First-principles data

According to HISS, the (001) surface of monoclinic VNbO4 (C2/m) (thickness t = 6.2 Å) has a largest local magnetic moment (spin contribution) of 1.623 Bohr magnetons.

According to PBEsol, the (010) surface of monoclinic MgPd3P (P2_1/m) (thickness t = 5.9 Å) has a surface formation energy of 1.20 J/m2.

At the r2SCAN+D3(BJ) level, Si incorporated on the B sublattice (SiB) (5-fold site) in orthorhombic CsB3H8 (Cmcm) (on 1 of 18 sublattice sites) shows a net spin magnetization integrated over the cell of 1 Bohr magnetons and a largest local magnetic moment (spin contribution) of 0.061 Bohr magnetons.

At the r2SCAN+SOC level, the (100) surface of orthorhombic YGa4 (Imma) (thickness t = 8.8 Å) shows an E_vac − E_F of 4.01 eV.

At the PBEsol+D3(BJ) level, Pb incorporated on the Ge sublattice (PbGe) in stannite-type Cu2ZnGeTe4 (on 1 of 4 sublattice sites) (remark: doubtful: it includes the strain energy of another functional's geometry) shows a substitution energy of 0.35 eV.

According to HSE06, a (110) film of CdZnS2 (about 10 Å thick ({21-30} on the underlying hexagonal axes), with Se for the outermost S) has a computed E_g (direct) of 2.564 eV.

According to r2SCAN+rVV10, a neutral Fe monovacancy (VFe) (next to 6 Fe, 4 Ti and 4 Zr) in tetragonal ZrTi2Fe3 (P4/mmm) (supercell size: 54 atoms) (remark: doubtful) has a density of states N(E) averaged over approximately E_F ± 0.4 eV of 0.348 states/eV per atom.

At the HSEsol+SOC level, the (001) surface of orthorhombic HfO2 (Pbcn) (thickness t = 10.4 Å) shows a conduction band minimum below the vacuum level of 2.50 eV. As measured, HfO2 (phase not stated) has an electron affinity of 2.7 eV.

At the r2SCAN+rVV10 level, Fe incorporated on the Pt sublattice (FePt) (site 2 of 2) in triclinic SnPt4S10 (P-1) (on 1 of 8 sublattice sites) (remark: doubtful) shows a substitution energy of 0.61 eV.

According to r2SCAN+D3(BJ), monoclinic In6TeS3Se2 (Cm) has a harmonic average of the effective mass of holes over crystal directions of 0.282 m_e.

According to PBEsol, a neutral Al monovacancy (VAl) (site 6 of 6) in trigonal GaAl3As4 (P3m1) (supercell size: 64 atoms) has a largest local magnetic moment (spin contribution) of 0.232 Bohr magnetons.

According to HISS, the (010) surface of orthorhombic In2AlSb3 (Cmc2_1) (thickness t = 9.1 Å) has a computed band-gap energy of 0.00 eV.